First-principles data

Hf₃ZrGaSi in C2 was studied in HISS, where its mean density of states in a window of roughly ±0.4 eV centred on EF equals 0.493 states/eV per atom and its energy of mixing ΔE_mix (reference states: Zr₄GaSi and Hf₄GaSi, both in space group I422) equals 0.921 meV atom⁻¹.
Within PBEsol, the (110) face of Sr₄Mg₃Zn₂ in C2/m (12.8-Å-thick slab) is found to have a mean density of states in a window of roughly ±0.2 eV centred on EF of 0.938 states/eV per atom.